Calculated properties

Formula & Space group & Case & Functional & Remark & Result \\
\hline
C$_2$Hf$_4$N$_3$Zr & C2/m, No. 12 & (100) slab, thickness t = 9.3 Å & r²SCAN+rVV10+SOC & - & calculated band gap E$_g$ 0.00 eV \\
Al$_2$GaIn$_3$N$_6$ & C2, No. 5 & (100) slab, thickness t = 14.9 Å & rev-vdW-DF2 & doubtful: it includes the strain energy of another functional's geometry & surface energy per unit area 1.95 J m⁻² \\
Hf2Ta3 & C2/m & (001) surface, 8.7 Å film & DFT-HSE06 & - & DOS within ~0.2 eV of E$_F$ 0.751 states/eV per atom \\
Co$_3$Zn & P4/mmm, No. 123 & (110) slab, thickness t = 7.1 Å & DFT-r2SCAN & - & electron work function 4.43 eV \\
AsSc$_5$Se$_4$ & Immm, No. 71 & (100) slab, thickness t = 5.7 Å & DFT-HSE06 & - & electron work function 3.03 eV \\
InAlPSb & P3m1 & neutral P-on-Sb antisite, 36-atom cell & DFT-HSE06 & - & DOS within ~0.4 eV of E$_F$ 0.024 states/eV per atom \\
ordered Cd$_{0.5}$Hg$_{1.5}$GeTe$_4$ & C2, No. 5 & - & DFT-HSE06 & - & D$_{calc}$ 6.309 g/cc; ⟨d$_{NN}$⟩ 2.666 Å; unit cell dimension a 9.208 Å; lattice parameter b 11.67 Å; c lattice constant 9.211 Å; β angle of the conventional unit cell 89.99 degrees \\
LuFeNO & P4/mmm & (110) surface, 6.9 Å film & DFT-PBEsol & - & ⟨d$_{NN}$⟩ 2.139 Å; z$_{max}$ − z$_{min}$ of the slab's atomic positions 4.614 Å; minimum interatomic distance 2.106 Å \\
AlCuGa & P4/nmm, No. 129 & - & PET-OMat-S (machine-learned potential) & - & B$_0$ 85 GPa \\
AuNbTa$_4$ & Amm2, No. 38 & - & HSEsol & - & calculated band gap E$_g$ 0.00 eV \\
InSc$_2$Se & P6$_3$/mmc, No. 194 & (11$\bar{2}$0) slab, thickness t = 9.1 Å & r²SCAN+SOC & - & electron work function 3.05 eV \\
Hf$_2$S$_8$SnZr & C2/m, No. 12 & nanosheet, 1L nanosheet & r²SCAN+D3(BJ) & - & electron band mass 0.39 m₀ \\